DFT results

formula, case, theory, remark, isotropic hyperfine constant A_iso of ¹¹⁵In [MHz], weakest principal hyperfine coupling to the indium-115 nucleus [MHz], principal ¹¹⁵In hyperfine coupling constant of intermediate magnitude [MHz], largest-magnitude principal value of the ¹¹⁵In hyperfine tensor [MHz]
amorphous In-Ga-Zn oxide (In:Ga:Zn = 1:4:1), "In atom (neighbours O at 2.09, 2.11, 2.15, 2.23 and 2.25 Å; nearest metal Zn at 3.19 Å; 4.91 Å from the defect) at an O vacancy holding one H (charge 0; as H on metal; the missing O was bonded to 1 In and 2 Ga; nearest metals Ga at 1.7 Å, Ga at 1.9 Å, In at 2.4 Å, Ga at 3.4 Å and Zn at 3.5 Å)", LAK on r²SCAN geometries, not checked against measurements; a learned potential made the glass; it may ionize in a larger cell; the isotropic part lacks core polarization; this form is never the stable one in HSE06, 197, 193, 194, 203
amorphous phase of In-Ga-Zn-O with 2:1:3 cation stoichiometry, "In atom (neighbours O at 2.09, 2.12, 2.18, 2.19 and 2.31 Å; H at 2.06 Å; nearest metal Zn at 3.12 Å; 2.06 Å from the defect) at an O vacancy holding one H (charge 0; as H on metal; the missing O was bonded to 1 In and 2 Zn; nearest metals Zn at 1.9 Å, In at 2.2 Å, Zn at 2.2 Å, In at 2.8 Å and Zn at 3.1 Å)", LAK on r²SCAN geometries, not checked against measurements; a learned potential made the glass; it may ionize in a larger cell; the isotropic part lacks core polarization; this form is never the stable one in HSE06, 69.6, 62.5, 63.2, 83.3
InGaZnO4 in a low-density amorphous state at 4.75 g/cm³, "In atom (neighbours O at 2.09, 2.10, 2.14, 2.21 and 2.22 Å; nearest metal Ga at 2.99 Å; 3.76 Å from the defect) at an O vacancy with one H 3.1 Å away (charge 0; as H on metal; the missing O was bonded to 1 In, 1 Ga and 1 Zn; the metals nearest to the vacant site are In at 1.7 Å, Zn at 2.2 Å, Zn at 3.2 Å, In at 3.4 Å and Ga at 3.4 Å)", LAK on r²SCAN geometries, not checked against measurements; a learned potential made the glass; the isotropic part lacks core polarization; this form is never the stable one in HSE06, 106, 103, 104, 112
amorphous In-Ga-Zn oxide (In:Ga:Zn = 1:1:2), "In atom (neighbours O at 2.09, 2.12, 2.14, 2.16 and 2.37 Å; nearest metal Ga at 3.08 Å; 4.77 Å from the defect) at an O vacancy with one H 4.7 Å away (charge 0; as H on metal; the missing O was bonded to 1 In and 2 Zn; the metals nearest to the vacant site are In at 1.6 Å, Zn at 2.2 Å, Zn at 2.4 Å, Zn at 3.1 Å and Ga at 3.4 Å)", LAK on r²SCAN geometries, not checked against measurements; a learned potential made the glass; it may ionize in a larger cell; the isotropic part lacks core polarization; this form is never the stable one in HSE06, 265, 259, 260, 274
amorphous In-Ga-O with In:Ga = 1:1, "In atom (neighbours O at 2.04, 2.05, 2.10 and 2.28 Å; nearest metal Ga at 3.07 Å; 2.33 Å from the defect) at an O vacancy with one H 3.4 Å away (charge 0; as H on metal; the missing O was bonded to 3 In and 1 Ga; the metals nearest to the vacant site are In at 1.6 Å, Ga at 2.2 Å, In at 2.3 Å, In at 3.3 Å and Ga at 3.6 Å)", r2SCAN, not checked against measurements; a learned potential made the glass; this method's Ga and In couplings were 30 to 70% too small in two measured radicals; the isotropic part lacks core polarization; this form is never the stable one in HSE06, 738, 690, 694, 828
amorphous phase of In-Ga-Zn-O with 2:3:1 cation stoichiometry, "In atom (neighbours O at 2.05, 2.07, 2.18 and 2.29 Å; nearest metal Zn at 3.18 Å; 2.23 Å from the defect) with the most spin in its sphere at an O vacancy with one H 3.4 Å away (charge 0; as H on metal; the missing O was bonded to 2 In and 2 Ga; the metals nearest to the vacant site are In at 2.2 Å, In at 2.3 Å, Zn at 2.4 Å, In at 2.7 Å and Ga at 3.2 Å)", HSE06 on r²SCAN geometries, not checked against measurements; a learned potential made the glass; this method's Ga and In couplings were 30 to 70% too small in two measured radicals; the isotropic part lacks core polarization; this form is never the stable one in HSE06, 2706, 2648, 2651, 2819